DFT results

Formula, Space group, System, Functional, Result
Ru2As3P, Pm, -, HSE06, volume 15.9 Å³ per atom
MgCdO2, Pmmn, -, HSE06+BSE, refractive index at 589 nm with excitons 2.202
Be2SnPbAs4, I-4, -, r²SCAN, volume 22.8 Å³ per atom
In4SnSb2Se, #39, -, WC, density of states within about 0.4 eV of the Fermi level 0.115 states/eV per atom
YTa7O19, #188, -, HSE06, theoretical band gap 4.83 eV
CuSbTe2, #38, -, mBEEF, density of states within about 0.2 eV of the Fermi level 0.399 states/eV per atom; mean Fermi velocity 7.544 10⁵ m/s
SnGeSeTe, #6, -, HSE06, theoretical smallest direct gap 1.061 eV
Sc8ZrN6, #148, at 3 gigapascals, MACE-MPA-0 (machine-learned potential), volume 14.0 Å³ per atom